{"compound": "CaSi", "space_group": "Cmcm", "system": "interstitial Ca", "method": "r2SCAN", "remark": "this method missed its lab check on diffusion in compounds; a lower path may exist; uses lower magnetic states in which it wasn't relaxed", "activation energy for migration along [010] [eV]": 1.44, "activation energy for diffusion along b (formation + migration), stoichiometric crystal at 300 °C [eV]": 5.30}
{"compound": "reactant complex of the gas-phase reaction MoO2Br2 + Si(OH)3(Si(OH)3) → Mo(OSi(OH)3)2Br2", "system": "singlet; second reactant: a molecular model of an oxygen vacancy, which is an Si-Si bond; surface modeled: silica", "method": "ωB97X-D3(BJ)", "ΔS(298 K, 1 bar) relative to separated reactants [J/(mol K)]": -182.1, "bond length d_Mo–O of the additional bond between the two reacting species [Å]": 2.26, "bond order (Mayer) of the additional Mo···O bonding interaction between the reactants": 0.29, "total Hirshfeld charge of the reactant 1 fragment [e]": -0.11}
{"compound": "splitting of a free BeH2 molecule into neutral BeH and H fragments", "method": "B2GP-PLYP-D3(BJ)//ωB97X-D3(BJ)", "remark": "not checked against measurements", "0 K bond dissociation energy [eV]": 3.87}
{"compound": "α-quartz SiO2", "space_group": "P3221", "system": "S on O's site, charge +1, spin 1/2, about C1 symmetry, nucleus: S with 2 Si at 2.17 to 2.18 Å, part of the defect and with the most spin", "method": "DD-PBE0 on HSE06 geometries", "remark": "the isotropic part lacks core polarization", "isotropic ³³S hyperfine constant [MHz]": 33.9, "³³S anisotropic hf interaction constant b (A_parallel = a_iso + 2b) [MHz]": 85.9}
{"compound": "ZrO2 in the tetragonal P42/nmc phase with 6.25% cerium substitution on the cation sublattice", "system": "clamped to the polar phase's (001) plane at -3% biaxial strain, in its own lowest orientation, one quasi-random Zr30Ce2O64 cell", "method": "r2SCAN+rVV10", "remark": "this method missed its lab check", "energy relative to the polar o-phase (Pca2_1) film [meV per formula unit]": -22.4}
{"compound": "SiMe3(OMe) adsorbed on Si(100)-(2×1), with one H on each dimer atom", "system": "coverage 0.85 per nm², intact", "method": "r2SCAN+rVV10", "remark": "not checked against measurements", "adsorption energy (negative if bound) [eV]": -0.34}
{"compound": "Ru(0001) with 6.0 Cl/nm² on the terrace", "system": "etch step *RuCl3 + *Cl → RuCl4(g) (the Ru is an adatom, and takes Cl from the terrace), 1.01 nm² cell", "method": "RPBE//r2SCAN+rVV10", "remark": "not checked against measurements", "ΔE to the adsorbed final state, prior to desorption [eV]": -0.36}
{"compound": "silicon adatom on the mixed rhodium–silicon termination of MnP-type RhSi(101)", "system": "top atoms shifted to the lowest form found in the cut's own cell", "method": "RPBE", "remark": "the same calculation in r2SCAN missed its lab check on pure metals' adatoms; a lower path may exist", "migration barrier across [010] [eV]": 0.71, "Q⊥ (E_f + Em) for diffusion perpendicular to [010], stoichiometric crystal at 300 °C [eV]": 1.62}
{"compound": "AlI + H → Al + HI (all species adsorbed on Mo(321))", "method": "RPBE//rev-vdW-DF2", "remark": "this method puts whole depositions too far uphill", "ΔE of reaction with adsorbates at infinite separation [eV]": 2.17}
{"compound": "polar orthorhombic (Pca21) ZrO2 with Y on 6.25% of the cation sites and compensating vacancies on 1.56% of the O sites", "system": "clamped to the polar phase's (001) plane at +2% biaxial strain, in its own lowest orientation, one quasi-random Zr30Y2O63 cell", "method": "r2SCAN+rVV10", "remark": "not checked against measurements", "energy relative to the polar o-phase (Pca2_1) film [meV per formula unit]": -13.9}
{"compound": "Mo(NH3)Br4(ads) on β-Mo2N(001) (Mo/N-term.)", "method": "optB88-vdW//rev-vdW-DF2", "remark": "the same calculation in rev-vdW-DF2 missed its lab check", "formation energy taking Mo(s), HBr(g), NH3(g) and H2(g) as the reference states [eV]": -8.14}
{"compound": "rutile TiO2 supercell (8 formula units) containing 1 interstitial Li plus 1 Ga substituting for Ti", "system": "lowest arrangement found, stress-free, space group P-1", "method": "PBEsol", "remark": "not checked against measurements", "computed electronic band gap [eV]": 2.11}
{"compound": "the aqueous cleavage of the Si-O bond of Si(OPO(OH)2)(OSiH3)2-OSiH3 (a cluster model of SiO2) by HF2⁻", "system": "3 further explicit waters, etchant at 1 mol/L, associative path", "method": "B3LYP-D4/C-PCM", "remark": "this method missed its lab check", "ΔG at 25 °C from the lower to the upper of the two points defining the ωB97M-V barrier [kJ mol⁻¹]": 41.4}
{"compound": "ZnEt2 adsorbed on hydroxylated monoclinic HfO2(-111), with 2.3 terminal OH, 2.3 bridging OH and 2.3 H2O per nm²", "system": "coverage 0.76 per nm², intact", "method": "r2SCAN+rVV10", "remark": "not checked against measurements", "adsorption energy (negative if bound) [eV]": -1.06}
{"compound": "gaseous SiH2(CO)", "system": "name: carbonyldihydridosilicon", "method": "CCSD(T)//ωB97X-D3(BJ)", "remark": "not checked against measurements", "VIE [eV]": 8.94, "adiabatic ionization potential [eV]": 8.43, "adiabatic electron affinity [eV]": 0.51, "vertical detachment energy of the anion [eV]": 1.21}
{"compound": "TiPdGe", "space_group": "Pnma", "system": "r2SCAN structure, axes b < a < c", "method": "LAK + Boltzmann transport with a constant relaxation time", "remark": "the same calculation in r2SCAN missed its lab check on Hall coefficients for a constant mean free path; its Fermi surface is small, so slight doping could change this greatly", "normal Hall coefficient at 295 K (low field along a, negative for n-type conduction) [×10⁻¹⁰ m³/C]": -4.23, "ordinary RH (B ∥ b, B → 0, 295 K) [×10⁻¹⁰ m³/C]": 68.4, "ordinary Hall coefficient R0 in the low-field limit (T = 295 K, H ∥ c, negative for electrons) [×10⁻¹⁰ m³/C]": 18.7, "ordinary Hall coefficient R0 in the weak-field limit at 295 K, averaged over directions (negative for electron-like carriers) [×10⁻¹⁰ m³/C]": 27.6}
{"compound": "isolated Co⁰–Bi⁰ atom pair", "system": "lowest electronic state found, relative to the separate atoms", "method": "scalar-relativistic LDA", "remark": "not checked against measurements", "E_int at R = 0.35 Å [eV]": 7934.9, "E_int at R = 0.4 Å [eV]": 5434.7, "E_int at R = 0.45 Å [eV]": 3848.4, "E_int at R = 0.5 Å [eV]": 2777.5, "E_int at R = 0.6 Å [eV]": 1476.8, "E_int at R = 0.7 Å [eV]": 824.6}
{"compound": "gaseous HfF(OH)3⁺", "system": "doublet, cation of: fluorotrihydroxohafnium", "method": "ωB97X-D3(BJ)", "Hirshfeld charge of the hafnium atom [e]": 1.19, "Hirshfeld charge of the fluorine atom [e]": -0.23, "minimum Hirshfeld fragment charge q(OH) of one hydroxo ligand [e]": -0.10, "maximum Hirshfeld group charge q(OH) of an individual hydroxo ligand [e]": 0.07, "Hirshfeld spin population on the Hf atom": -0.02, "Hirshfeld spin population on the F atom": 0.00}
{"compound": "reaction Mo(CO)2(N2)(g) + e⁻ → Mo(CO)(N2)(g) + CO⁺(g) + 2e⁻", "method": "B2GP-PLYP-D3(BJ)//ωB97X-D3(BJ)", "remark": "not checked against measurements; a ground state's spin is unsure", "thermochemical threshold at 0 K [eV]": 16.82}
{"compound": "thermally driven atomic layer deposition of NiSi on (111)-oriented, Ni/Si-terminated NiSi via successive Ni(acac)2, Si2Cl6 and H2 doses", "system": "doses: 10 Pa for 2 s then 100 Pa for 10 s then 100 Pa for 10 s, with 5 s purges, acac: acetylacetonate", "method": "a mean-field microkinetic model on optB88-vdW//rev-vdW-DF2 (worse than guessing on published processes)", "remark": "this model missed its lab check; growth from the precursor alone may be false; the model has no sink for the precursor's carbon, so any that stays limits growth; saturation is unsure, as dense layers rebuild the surface; no growth of NiSi, with solid SiO2 favoured; that may be false, as this functional puts deposition too far uphill", "net per-cycle Ni growth at 100 °C [atoms/nm²]": 0.00, "net per-cycle Si growth at 100 °C [atoms/nm²]": 0.00}
{"compound": "Ge monolayer on Si(001)-(2×1), bare except at the reaction site", "system": "reaction BCl* → B* + Cl* (decomposition of an adsorbed fragment; the group's Cl moves to a surface Ge atom that is three or more bonds from its site) bridging neighbouring atoms of two dimers in one row (Ge and Ge), 2.36 nm² cell", "method": "r2SCAN+rVV10", "remark": "the surface rearranged as it relaxed", "d_Cl-Ge (new bond, final state) [Å]": 2.21}
{"compound": "TiCpCl3 adsorbed on N/Ti-terminated TiN(100)", "method": "detailed balance with unit sticking on optB88-vdW//rev-vdW-DF2", "remark": "the same calculation in rev-vdW-DF2 missed its lab check on binding energies", "log10 k_des(200 °C) in s⁻¹": -5.3, "log10 k_des(300 °C) in s⁻¹": -1.4, "log10 k_des(400 °C) in s⁻¹": 1.2}
{"compound": "a free-standing (101) film of 6 cation layers cut from tetragonal (P42/nmc) HfO2", "system": "indexed on a 3.6 × 3.6 × 5.2 Å cell, bare, doped with 1 Ca for Hf and 1 O vacancy per 45 Å² cell, dopants in the outermost cation layer", "method": "LDA on r2SCAN+rVV10 geometries", "remark": "not checked against measurements; includes the doped film's leaving its phase", "solution energy (taking up rock-salt CaO and giving off monoclinic HfO2) [eV per Ca]": -2.068, "Δ(E_vac,near − E_vac,far) on doping (faces near to and far from the dopants) [eV]": 1.41}
{"compound": "single Co adatom on fcc Co(100)", "method": "r2SCAN+rVV10", "remark": "this method missed its lab check on barriers", "lowest-barrier direction's hop activation energy [eV]": 0.597, "activation barrier for atomic exchange between the adatom and the surface layer [eV]": 1.726}